compound & space group & case & functional & remark & result & lab value \\
\hline
GaAlS3 & Cc, monoclinic & - & derived from r²SCAN and from the RPA on formation and cohesion (on r²SCAN's orbitals) & - & disagreement between the RPA's formation energy and the functional's 0.06 eV per atom & - \\
TlPm4Se3 & I4/mmm, tetragonal & - & r²SCAN+rVV10 & 4f moments left out & net moment 0.00 μB per atom & - \\
SiO2 & I4/m & - & r2SCAN meta-GGA & - & density 3.54 g/cm³; energy above competing phases 211 meV/atom; cohesive energy 6.26 eV/atom & SiO2 (hexagonal): density = 2650 kg/m³ (298 K); SiO2 (phase not stated): cohesive energy = 6.25 eV per atom (from heats of formation and atomization) \\
LaCoC2 & Amm2, orthorhombic & - & r2SCAN meta-GGA & - & energy of formation -0.28 eV per atom & - \\
AgGeSiTe4 & P4/nmm, tetragonal & - & r²SCAN+rVV10 & - & energy of formation 0.11 eV per atom & - \\
GeWO5 & Pc, monoclinic & no spin & r²SCAN+rVV10 & - & volume 11.4 Å³ per atom & - \\
La12Cu5AlSi3Se12S16 & P1, triclinic & - & rev-vdW-DF2 & - & volume 23.2 Å³ per atom & - \\
Sr2BiFeO6 & C2/m & - & spin-polarised G0W0@r²SCAN & - & margin from the conduction edge up to the lowest empty d level by G0W0 from r2SCAN 0.07 eV & - \\